tin-oxo resist model compound Sn(CH₃)(OH)₂-OSn(OH)₂CH₃ undergoing Sn–O cleavage by NH₃ in aqueous medium, 3 further explicit waters, etchant at 1 mol/L, a path on which the metal first binds the new group
functional: PBE0-D3(BJ)/SMD//B3LYP-D4
remark: this method missed its lab check; includes the metal's uptake of water; the metal may hold too few waters; forms with a further bridge, which can be much lower, were left out
ΔG of the product complex vs. separated reactants (25 °C): -9.4 kJ/mol

V_O near the a-HfO₂/a-InGaZn₄O₇ interface, 2.0 Å into the amorphous InGaZn4O7 from interface 2, at a site bonded to 1 Ga + 1 In + 2 Zn, Fermi level at the VBM of amorphous InGaZn4O7, against O2 molecules
functional: HISS
remark: one site in one model; the defect moves or rebonds away from this site; includes a wider rearrangement of the stack; a lower structure may be missing; not checked against measurements
E_f (q = +2): -2.85 eV

rocksalt-structured Al₀.₇₅Sc₀.₂₅N with substitutional Ge (18.8% of cation sites) and charge-compensating cation vacancies (6.25% of cation sites), stress-free, one quasi-random Al24Sc12Ge9N48 cell
functional: DFT-r2SCAN
remark: the same calculation in r2SCAN+rVV10 missed its lab check
total energy relative to the wurtzite structure: 240.0 meV per formula unit

0.25 ML O(fcc)/Ir(111)-(2×2), surface O atom (bonded to 3 Ir, and to Si of the adsorbate; 0.2 Å above the adsorbate-free surface's top heavy atom) beside intact adsorbed SiH2I2, coverage 0.98 per nm²
functional: PBEsol ΔSCF on r2SCAN+rVV10 geometries
remark: its lab check passed, but had no case like this; at best metastable, as a reacted form is lower
E_B(O 1s) (E_F = 0, calibrated to one experimental line): 530.90 eV

the reaction SiH2Cl* → SiHCl* + H* on Sc/Si-terminated ScSi(010) (axes c < a < b)
functional: harmonic transition-state theory on r2SCAN+rVV10//rev-vdW-DF2
remark: the same calculation in rev-vdW-DF2 missed its lab check on barriers; no saddle, as the path falls straight to the products
log₁₀ of the forward rate constant k_f (s⁻¹) at 200 °C: 11.7
log₁₀ of the forward rate constant k_f (s⁻¹) at 300 °C: 11.7
log₁₀ of the forward rate constant k_f (s⁻¹) at 400 °C: 11.7
log₁₀(k_−1/s⁻¹), reverse step, per site with θ = 1 for each reacting adsorbate, T = 300 °C: 12.0

α-AlF₃(011̄2) plus one AlF₃ unit, reaction Al* + 3 F* + SiH4(g) → AlHF2(g) + SiH3F(g) at the added Al atom (originally bonded to 5 F), 1.92 nm² cell
functional: ωB97M-V//r2SCAN+rVV10
remark: r2SCAN+rVV10 missed its lab check on which materials etch
overall reaction energy per atom removed: 3.72 eV

HfF4(100) with one added HfF4 unit, reaction Hf* + 4 F* + 4 Hacac(g) → Hf(acac)4(g) + 4 HF(g) at the added Hf atom (originally bonded to 6 F), 1.52 nm² cell
functional: RPBE//r2SCAN+rVV10
remark: r2SCAN+rVV10 missed its lab check on which materials etch
overall reaction energy per atom removed: 1.77 eV

amorphous InGaZnO4, In atom (neighbours O at 2.08, 2.18, 2.23, 2.28 and 2.33 Å; nearest metal Zn at 3.03 Å; 2.13 Å from the defect) with the most spin in its sphere at an O vacancy (charge +1; the missing O was bonded to 2 In and 2 Zn; nearest metals Zn at 1.9 Å, In at 2.1 Å, In at 2.4 Å, Ga at 3.0 Å and Zn at 3.4 Å)
functional: LAK on r2SCAN geometries
remark: a learned potential made the glass; it may ionize in a larger cell; this form is never the stable one in HSE06
s-projected atomic spin population (PAW sphere): 0.063 electrons
p contribution to the atom's net spin in its projector augmented-wave (PAW) sphere: 0.060 electrons
d-orbital spin population in the atom's PAW sphere: 0.010 electrons

clean (110) surface of tungsten, C atom (in CO; bonded to O, and to 4 W of the surface) of reacted CO2 (split into CO (on W) and O (on W)), coverage 0.88 per nm²
functional: r2SCAN ΔSCF on r2SCAN+rVV10 geometries
remark: its lab check passed, but had no case like this; other products may be lower
E_B(C 1s) (E_F = 0, calibrated to one experimental line): 284.70 eV

a-InGaZnO (In:Ga:Zn = 4:2:3), O atom (bonded to 4 In; 3.02 Å from the defect) at interstitial H (charge -1; as a hydroxyl; nearest metals Zn at 2.3 Å, Zn at 2.5 Å, Zn at 2.7 Å, In at 2.7 Å and In at 2.8 Å)
functional: DFT-r2SCAN
remark: such values missed their lab check; a learned potential made the glass; it may ionize in a larger cell; metals trap two of the electrons, and in HSE06 such forms are almost never as stable as charge +1
C_Q(¹⁷O): 2.08 MHz
η (EFG): 0.61

layered hexagonal GaN co-doped with 8.33 cat% Ca and 8.33 cat% Si, held flat, stress-free, one quasi-random Ga40Ca4Si4N48 cell
functional: DFT-PBEsol
remark: not checked against measurements
total energy relative to the wurtzite structure: 397.4 meV per formula unit

polar Pca2₁ phase of HfO₂ with 6.25 cat.% Ce, clamped to the polar phase's (001) plane at -1% biaxial strain, in its own lowest orientation, one quasi-random Hf30Ce2O64 cell
functional: DFT (LDA)
remark: not checked against measurements
film energy relative to the polar orthorhombic phase (Pca2_1) film: 0.0 meV per formula unit

reaction Mo(PhEt)2* → Mo(cyclo[C(CHCH3)CHCHCHCHCH])(PhEt)* + H* on Mo(110) precovered with 9.1 O per nm², 1.75 nm² cell, PhEt: ethylbenzene
functional: RPBE//rev-vdW-DF2
E_a of the reverse step, with the products adsorbed apart as the reference: 1.40 eV

bare Si(100), with buckled dimers (p(2×2)), C atom (bonded to O and S, and to Si of the surface) of intact adsorbed COS, coverage 0.85 per nm²
functional: PBEsol ΔSCF on r2SCAN+rVV10 geometries
remark: not checked against measurements; partly dissociated, with a bond stretched by over 18%; less sure, as electrons probably drifted into a level that the hole pulls down
C 1s core-level shift with respect to the C atom bound to O and S in gaseous COS: -3.90 eV

methylated amorphous SiO₂ as a model for SiOCH, with 2.8 Si–CH₃ nm⁻² and 1.4 OH nm⁻², reaction Ru(tmm)(CO)3 → Ru(tmm)(CO)2* + CO (Ru(tmm)(CO)3 = tricarbonyl(trimethylenemethane)ruthenium) at a full inhibitor layer of butyltrihydroxysilane (bound by Si(nBu)(OH)3 → SiC4H11O3* + H*; 2.8 per nm²), less one molecule per cell,, 1.45 nm² cell, gas at 10 Pa
functional: transition-state theory on rev-vdW-DF2//r2SCAN+rVV10
remark: not checked against measurements; from a constrained structure, not a true saddle; one patch of a glass that a learned potential made; the slab may have a lower form; with estimated vibrations
log10 of the site-normalised net rate (s⁻¹) at 150 °C, parallel reactions not considered: -18.4
log10 of the site-normalised net rate (s⁻¹) at 250 °C, parallel reactions not considered: -15.0
log10 of the site-normalised net rate (s⁻¹) at 350 °C, parallel reactions not considered: -12.7

dissociation of adsorbed N₂H₄ to adsorbed NH₂NH and H on Rh(111) with 1.3 preadsorbed acetylacetonate ligands per nm², 1.57 nm² cell, acac: acetylacetonate
functional: rev-vdW-DF2
remark: this method missed its lab check on clean surfaces' barriers; the clean surface's cell may differ in width
ΔE_a,app (covered − clean), with gas-phase reference states: -0.11 eV

thermal ALD of RhSi on Si-terminated MnP-type RhSi(011) (b < a < c) using RhCl₃ followed by SiH₂Cl₂, doses: 10 Pa for 2 s then 100 Pa for 10 s, with 5 s purges
functional: a mean-field microkinetic model on r2SCAN+rVV10//rev-vdW-DF2 (worse than guessing on published processes)
remark: this model missed its lab check; growth from the precursor alone may be false; some by-products' volatility is assumed; saturation is unsure, as dense layers rebuild the surface; self-limited growth
net GPC (Rh, 200 °C): 2.3 atoms/nm²
net GPC (Si, 200 °C): 1.7 atoms/nm²

clean W(110) vs. amorphous SiO₂ with 4.1 OH/nm², initial uptake of bis(cyclopentadienyl)dimethylhafnium after the inhibitor (dimethylamino)trimethylsilane (100 Pa; a full layer wherever it stays), precursor at 10 Pa
functional: transition-state theory on optB88-vdW//r2SCAN+rVV10 (no better than guessing on published processes)
remark: r2SCAN+rVV10 missed its lab check on sticking probabilities; first steps on ideal surfaces, not a film's selectivity; one patch of a glass that a learned potential made; the limits are for a further step that takes 1 s or no time; the slab has a lower form; this approach missed its lab check on selectivity; uptake on SiO2 is rough; uptake on W(110) is rough
lower limit of log10 of the uptake-rate ratio W(110)/SiO₂ at 250 °C: 4.5
upper limit of the common logarithm of the uptake rate on W(110) divided by that on SiO₂, 250 °C: 6.3

clean (001) face of HfO₂ in the monoclinic phase, surface Hf atom (bonded to 4 O, and to O of the adsorbate; 0.8 Å below the adsorbate-free surface's top heavy atom) beside intact adsorbed MoO2Cl2, coverage 0.95 per nm²
functional: PBEsol ΔSCF on r2SCAN+rVV10 geometries
remark: its lab check passed, but had no case like this; the surface is metastable, as it has a lower form; partly dissociated, with a bond stretched by over 18%; at best metastable, as a reacted form is lower; a bond of the surface opens; less sure for a transition metal in a compound
XPS chemical shift of Hf 4f7/2 from the substrate component: -0.10 eV

SiH₃N(C(CH₃)(NCH₃))(CH₃) on a δ-Ni₂Si(100) surface with an outermost Ni layer (Miller indices for b < a < c)
functional: detailed balance with unit sticking on optB88-vdW//rev-vdW-DF2
remark: the same calculation in rev-vdW-DF2 missed its lab check on binding energies; some starts fell apart, so it may be short-lived
log10 of the rate constant for desorption in s⁻¹ at 200 °C: -9.0
log10 of the rate constant for desorption in s⁻¹ at 300 °C: -4.0
log10 of the rate constant for desorption in s⁻¹ at 400 °C: -0.6

gas-phase dissociation InMeF2⁺ → InMeF⁺ + F
functional: ωB97M-V//ωB97X-D3(BJ)
remark: not checked against measurements
D(0 K): 1.41 eV

Ca + Se system (two neutral atoms in free space), lowest electronic state found, the interaction energy over the bare nuclei's repulsion
functional: scalar-relativistic r2SCAN
remark: not checked against measurements
screening function φ(0.25 Å): 0.191
screening function φ(0.3 Å): 0.149
screening function φ(0.35 Å): 0.120
screening function φ(0.4 Å): 0.0986
screening function φ(0.45 Å): 0.0794
screening function φ(0.5 Å): 0.0634

polar o-phase (Pca21) ZrO₂ (111) film with 5 layers of metal ions and vacuum on both sides, polar axis c, with 1 H2O taken up on each face per 46 Å² cell
functional: r2SCAN on r2SCAN+rVV10 geometries
remark: not checked against measurements; includes the effect of the field from its faces' net charge; it may have no barrier to the lower form; only metastable
surface excess energy per unit area relative to the parent crystal and gaseous H₂O at 0 K, averaged over both sides: 0.812 J/m²
formation energy relative to monoclinic P21/c bulk and gas-phase H₂O at 0 K: 281.8 meV per cation

originally adsorbate-free amorphous Al₂O₃ following an uptake of 0.9 HF per nm², 1.11 nm² cell
functional: r2SCAN+rVV10
remark: a rebuilt layer, which a real surface needn't reach; one patch of a glass that a learned potential made
vacuum-level shift ΔE_vac from the unmodified surface, with the slab-interior potential as reference: 0.23 eV

Cu [Fm3̄m, cubic], solute element W at the (100)-oriented free surface, unreconstructed, with the step along [011], on the vicinal (9 -1 1) surface with terraces 11.4 Å wide, one W per 7.6 Å of step, with W in place of a top-layer Cu atom at the step's foot
functional: r2SCAN+rVV10 on rescaled PBEsol geometries
remark: relaxed with another moment than this method's
atomic magnetic moment of tungsten: 0.5 μ_B

gaseous Hf(iPr)(OMe)3, name: isopropyltrimethoxohafnium
functional: ωB97X-D3(BJ)
centre-to-ligand Hf–C distance: 2.232 Å
centre-to-ligand Hf–O distance: 1.930 Å
smallest C–Hf–O valence angle: 104 degrees
max. bond angle C-Hf-O: 105 degrees
O–Hf–O angle: 114 degrees

alpha-GeTe [R3m], interstitial B, in the growth that favours it most, with chemical potentials relative to the elements of 0 eV for B
functional: r2SCAN+rVV10 with HSE06 band edges
remark: a lower state may be missing; not checked against measurements
defect formation energy ΔH_D,q (q = +3, E_F = E_V): 2.05 eV
defect formation energy ΔH_D,q (q = +2, E_F = E_V): 2.55 eV
defect formation energy ΔH_D,q (q = 0, E_F = E_V): 2.71 eV
defect formation energy ΔH_D,q (q = -1, E_F = E_V): 3.01 eV
defect formation energy ΔH_D,q (q = -2, E_F = E_V): 3.30 eV
defect formation energy ΔH_D,q (q = -3, E_F = E_V): 3.73 eV

beta-Si₃N₄, defect pair of a P substitutional on Si and interstitial H, charge -1, spin 1/2, about C1 symmetry, nucleus: N with 2 Si at 1.65 to 1.66 Å, 2.51 Å from the atom with the most spin
functional: DFT-HSE06
remark: this charge is never the stable one
isotropic part of the nitrogen-14 hyperfine tensor: 29.6 MHz
axial part b of the ¹⁴N hyperfine interaction (A∥ = a_iso + 2b): 4.36 MHz
¹⁴N quadrupole coupling constant e²qQ/h: -1.24 MHz
quadrupole asymmetry parameter: 0.61
N↑ − N↓ in the atom's Voronoi cell: 0.097 electrons
s-projected spin magnetization within the atom's PAW sphere: 0.010 electrons

gas-phase dissociation SnH2(NMe2)⁻ → SnH(NMe2) + H⁻
functional: ωB97M-V//ωB97X-D3(BJ)
remark: not checked against measurements
D(0 K): 2.61 eV

an isolated pair of neutral Ca and Cu atoms, lowest electronic state found, head-on collision, by centre-of-mass energy
functional: scalar-relativistic ωB97M-V
remark: not checked against measurements
turning-point distance for a collision energy of 1 eV: 1.922 Å
turning-point distance for a collision energy of 3 eV: 1.733 Å
turning-point distance for a collision energy of 10 eV: 1.454 Å
turning-point distance for a collision energy of 30 eV: 1.200 Å
turning-point distance for a collision energy of 100 eV: 0.931 Å
turning-point distance for a collision energy of 300 eV: 0.707 Å

amorphous gallium zinc oxide with an atomic Ga:Zn ratio of 5:1, Ga atom (bonded to 5 O at 1.83 to 2.07 Å), defect-free, quenched sample 1
functional: DFT-r2SCAN
remark: such values missed their lab check; a learned potential made the glass
⁷¹Ga NMR quadrupolar coupling parameter C_Q: -24.4 MHz
η (EFG): 0.50

Cr-substituted polar orthorhombic Hf₀.₅Zr₀.₅O₂ with Cr on 12.5% of cation sites and 3.12% of the O sites vacant to compensate it, stress-free, one quasi-random Hf14Zr14Cr4O62 cell
functional: DFT (LDA)
mean static k value at fixed strain: 23.1
static dielectric constant for E ∥ a (long axis), clamped cell: 19.9
clamped static relative permittivity along b: 23.9
static dielectric constant along the polar c axis at fixed strain: 25.6